1. Ru(0001) surface with a monolayer of hydrogen adsorbed at fcc hollow sites, surface Ru atom (bonded to 3 H and 9 Ru, and to Si of the adsorbate; 0.2 Å above the adsorbate-free surface's top heavy atom; one of 2 alike) beside intact adsorbed SiH3, surface coverage 0.99 nm⁻²: r²SCAN on r²SCAN+rVV10 geometries (remark: a bond of the surface opens) Bader charge of Ru (ground state) 0.04 e, Bader charge of Ru (with the core hole, counting its charge) -0.26 e